First-principles data

* orthorhombic In₃AlN₂P₂ (space group Pmm2): HSE06 electronic DOS in a window of about ±0.2 eV centered on the Fermi energy 0.039 states/eV per atom
* rhombohedral MgLa₂CrO₆ (space group R3̄), +1.6% (0001) biaxial strain: PBEsol electronic DOS in a window of about ±0.2 eV centered on the Fermi energy 0.532 states/eV per atom, electron spin polarization in an energy window around EF 100 %, maximum atom-resolved spin moment 1.877 μ_B, energy relative to the unstrained structure 5.653 meV atom⁻¹, average of the two in-plane principal stresses (tension taken as positive) 5.046 GPa
* tetragonal FeCo₅Ga₂ (space group I4/mmm), uniaxial [100] strain of +2%: LDA (VWN) electronic DOS in a window of about ±0.2 eV centered on the Fermi energy 1.043 states/eV per atom, electron spin polarization in an energy window around EF -59.34 %, maximum atom-resolved spin moment 2.665 μ_B
* cubic PtGa (space group Pm3̄m), same cell size and shape as PtAl: r2SCAN electronic DOS in a window of about ±0.2 eV centered on the Fermi energy 0.351 states/eV per atom, average Fermi velocity 8.839 10⁵ m/s
* rhombohedral MoSi₄C₅ (space group R3m): PBEsol+SOC electronic DOS in a window of about ±0.2 eV centered on the Fermi energy 0.137 states/eV per atom
* hexagonal WNi₇ (space group P6̄m2), uniaxial [11̄00] strain of -3%: SOGGA11 electronic DOS in a window of about ±0.2 eV centered on the Fermi energy 1.245 states/eV per atom, energy relative to the unstrained structure 7.623 meV atom⁻¹, uniaxial stress (tension positive) -6.769 GPa
* monoclinic Y₂WMoGe₂C (space group Cm), uniaxial [001] strain of +1.5%: PBEsol (remark: doubtful: the average over energy may be far from the value at the Fermi level itself, and can even change the other way) electronic DOS in a window of about ±0.2 eV centered on the Fermi energy 0.271 states/eV per atom
* rhombohedral Li₄Zn₃ (space group R3̄m), relaxed from C2/m: rMS-RPBEl electronic DOS in a window of about ±0.2 eV centered on the Fermi energy 0.334 states/eV per atom
* hexagonal Cu₇Ag (space group P6̄m2), +0.75% (101̄0) biaxial strain: PBEsol+D3 electronic DOS in a window of about ±0.2 eV centered on the Fermi energy 0.329 states/eV per atom
* WIr2Co (space group I4/mmm): r2SCAN electronic DOS in a window of about ±0.2 eV centered on the Fermi energy 0.439 states/eV per atom, average Fermi velocity 5.527 10⁵ m/s, electron spin polarization in an energy window around EF -3.82 %, G_Hill 171.9 GPa, isotropic Young's modulus in the Voigt–Reuss–Hill (VRH) scheme 438.3 GPa, maximum atom-resolved spin moment 1.765 μ_B
* SrCa3Co2Ag2N2 (space group Fmmm): PBEsol (remark: doubtful) electronic DOS in a window of about ±0.2 eV centered on the Fermi energy 0.484 states/eV per atom
* Ta2N (space group P-31m): r2SCAN+SOC electronic DOS in a window of about ±0.2 eV centered on the Fermi energy 0.330 states/eV per atom